Relaxed structures from a DFT study of Ru (Fm-3m); in uniaxial strain normal to (111)

They can include metastable forms, forms that only their symmetry keeps from distorting, and reference structures, such as a clean host or a free molecule. Many lattices were held, and may come from another functional.

The crystal (Ru), relaxed in r2SCAN with its uniaxial tensile strain held at 1.2% and no other strain:
{"group": "R-3m", "cell": {"a": 2.676, "c": 6.634}, "sites": [["Ru", "3a", 0, 0, 0]]}

The crystal (Ru), relaxed in r2SCAN with its uniaxial tensile strain held at 3% and no other strain:
{"group": "R-3m", "cell": {"a": 2.676, "c": 6.752}, "sites": [["Ru", "3a", 0, 0, 0]]}

The crystal (Ru), relaxed in r2SCAN with its uniaxial tensile strain held at 6% and no other strain:
{"group": "R-3m", "cell": {"a": 2.676, "c": 6.949}, "sites": [["Ru", "3a", 0, 0, 0]]}

The crystal (Ru), relaxed in r2SCAN with its uniaxial tensile strain held at 9% and no other strain:
{"group": "R-3m", "cell": {"a": 2.676, "c": 7.145}, "sites": [["Ru", "3a", 0, 0, 0]]}

The crystal (Ru), relaxed in r2SCAN with its uniaxial tensile strain held at 12% and no other strain:
{"group": "R-3m", "cell": {"a": 2.676, "c": 7.342}, "sites": [["Ru", "3a", 0, 0, 0]]}

The crystal (Ru), relaxed in r2SCAN with its uniaxial tensile strain held at 15% and no other strain:
{"group": "R-3m", "cell": {"a": 2.676, "c": 7.539}, "sites": [["Ru", "3a", 0, 0, 0]]}

The crystal (Ru), relaxed in r2SCAN with its uniaxial tensile strain held at 18% and no other strain:
{"group": "R-3m", "cell": {"a": 2.676, "c": 7.735}, "sites": [["Ru", "3a", 0, 0, 0]]}

The crystal (Ru), relaxed in r2SCAN with its uniaxial tensile strain held at 21% and no other strain:
{"group": "R-3m", "cell": {"a": 2.676, "c": 7.932}, "sites": [["Ru", "3a", 0, 0, 0]]}

The crystal (Ru), relaxed in r2SCAN with its uniaxial tensile strain held at 24% and no other strain:
{"group": "R-3m", "cell": {"a": 2.676, "c": 8.129}, "sites": [["Ru", "3a", 0, 0, 0]]}

The crystal (Ru), relaxed in PBEsol with its uniaxial tensile strain held at 1.2% and no other strain:
{"group": "R-3m", "cell": {"a": 2.665, "c": 6.607}, "sites": [["Ru", "3a", 0, 0, 0]]}

The crystal (Ru), relaxed in PBEsol with its uniaxial tensile strain held at 3% and no other strain:
{"group": "R-3m", "cell": {"a": 2.665, "c": 6.724}, "sites": [["Ru", "3a", 0, 0, 0]]}

The crystal (Ru), relaxed in PBEsol with its uniaxial tensile strain held at 6% and no other strain:
{"group": "R-3m", "cell": {"a": 2.665, "c": 6.92}, "sites": [["Ru", "3a", 0, 0, 0]]}

The crystal (Ru), relaxed in PBEsol with its uniaxial tensile strain held at 9% and no other strain:
{"group": "R-3m", "cell": {"a": 2.665, "c": 7.116}, "sites": [["Ru", "3a", 0, 0, 0]]}

The crystal (Ru), relaxed in PBEsol with its uniaxial tensile strain held at 12% and no other strain:
{"group": "R-3m", "cell": {"a": 2.665, "c": 7.312}, "sites": [["Ru", "3a", 0, 0, 0]]}

The crystal (Ru), relaxed in PBEsol with its uniaxial tensile strain held at 15% and no other strain:
{"group": "R-3m", "cell": {"a": 2.665, "c": 7.507}, "sites": [["Ru", "3a", 0, 0, 0]]}

The crystal (Ru), relaxed in PBEsol with its uniaxial tensile strain held at 18% and no other strain:
{"group": "R-3m", "cell": {"a": 2.665, "c": 7.703}, "sites": [["Ru", "3a", 0, 0, 0]]}

The crystal (Ru), relaxed in PBEsol with its uniaxial tensile strain held at 21% and no other strain:
{"group": "R-3m", "cell": {"a": 2.665, "c": 7.899}, "sites": [["Ru", "3a", 0, 0, 0]]}

The crystal (Ru), relaxed in PBEsol with its uniaxial tensile strain held at 24% and no other strain:
{"group": "R-3m", "cell": {"a": 2.665, "c": 8.095}, "sites": [["Ru", "3a", 0, 0, 0]]}

The crystal (Ru), relaxed in PBEsol with its uniaxial tensile strain held at 27% and no other strain:
{"group": "R-3m", "cell": {"a": 2.665, "c": 8.291}, "sites": [["Ru", "3a", 0, 0, 0]]}

The crystal (Ru), relaxed in RPBE with its uniaxial tensile strain held at 1.2% and no other strain:
{"group": "R-3m", "cell": {"a": 2.708, "c": 6.712}, "sites": [["Ru", "3a", 0, 0, 0]]}

The crystal (Ru), relaxed in RPBE with its uniaxial tensile strain held at 3% and no other strain:
{"group": "R-3m", "cell": {"a": 2.708, "c": 6.831}, "sites": [["Ru", "3a", 0, 0, 0]]}

The crystal (Ru), relaxed in RPBE with its uniaxial tensile strain held at 6% and no other strain:
{"group": "R-3m", "cell": {"a": 2.708, "c": 7.03}, "sites": [["Ru", "3a", 0, 0, 0]]}

The crystal (Ru), relaxed in RPBE with its uniaxial tensile strain held at 9% and no other strain:
{"group": "R-3m", "cell": {"a": 2.708, "c": 7.229}, "sites": [["Ru", "3a", 0, 0, 0]]}

The crystal (Ru), relaxed in RPBE with its uniaxial tensile strain held at 12% and no other strain:
{"group": "R-3m", "cell": {"a": 2.708, "c": 7.428}, "sites": [["Ru", "3a", 0, 0, 0]]}

The crystal (Ru), relaxed in RPBE with its uniaxial tensile strain held at 15% and no other strain:
{"group": "R-3m", "cell": {"a": 2.708, "c": 7.627}, "sites": [["Ru", "3a", 0, 0, 0]]}

The crystal (Ru), relaxed in RPBE with its uniaxial tensile strain held at 18% and no other strain:
{"group": "R-3m", "cell": {"a": 2.708, "c": 7.826}, "sites": [["Ru", "3a", 0, 0, 0]]}

The crystal (Ru), relaxed in RPBE with its uniaxial tensile strain held at 21% and no other strain:
{"group": "R-3m", "cell": {"a": 2.708, "c": 8.025}, "sites": [["Ru", "3a", 0, 0, 0]]}

The crystal (Ru), relaxed in RPBE with its uniaxial tensile strain held at 24% and no other strain:
{"group": "R-3m", "cell": {"a": 2.708, "c": 8.224}, "sites": [["Ru", "3a", 0, 0, 0]]}
